{"formula": "tetragonal Na4H3F", "sg": "I4/mmm, no. 139", "xc": "WC", "remark": "doubtful: it includes the strain energy of another functional's geometry", "ΔE_f [eV per atom]": -0.8}
{"formula": "orthorhombic Sc3Ir2Cu", "sg": "Cmmm, no. 65", "xc": "GGA-PBEsol", "lowest ω_opt(Γ) (< 0 if imaginary) [cm⁻¹]": 48.73, "λ": 0.304, "average distance an electron travels between collisions at 300 K [nm]": 9.813}
{"formula": "monoclinic ordered BiSeI0.5Cl0.5", "sg": "Cm, no. 8", "xc": "rVV10", "ΔE_f [eV per atom]": -0.7}
{"formula": "hexagonal WNbGe2", "sg": "P-6m2, no. 187", "xc": "r²SCAN", "ΔE_f [eV per atom]": 0.0}
{"formula": "TlPSSe2", "sg": "Immm", "xc": "r²SCAN", "remark": "without LO-TO splitting", "highest Γ-point phonon frequency [cm⁻¹]": 514}
{"formula": "MnBeZn2O4", "sg": "I-42m", "case": "-0.8% uniaxial strain along [110]", "xc": "CAM-B3LYP", "magnetic moment [μB/atom]": 0.6}
{"formula": "tetragonal LaV2Si2C", "sg": "P4/mmm, no. 123", "xc": "HSE", "lowest ω_opt(Γ) (< 0 if imaginary) [cm⁻¹]": 161.3}
{"formula": "orthorhombic AlGa2NAs2", "sg": "Imm2, no. 44", "case": "+0.75% uniaxial strain along [100]", "xc": "LDA", "V/N [Å3/atom]": 18}